Simulation summary

Q: What does r2SCAN meta-GGA give for the recoil ejection of SiH2 from the surface of p(2×2)-reconstructed Si(100) slab (initially adsorbate-free, tilted dimers) with H added at a surface density of 10.2 nm⁻² (SiH$_2$ group with 2 Si–Si bonds to the solid and its Si at 1.27 Å below the outermost atom, launched as a whole along the outward normal, 1.18 nm² surface cell, T = 0 K)?
A: The mean length of its Si-Si bonds to the surface (before the kick) is 2.35 Å, the mean Si-H bond length within the group (before the kick) is 1.49 Å and the total Bader charge of the group (before the kick) is -0.02 e.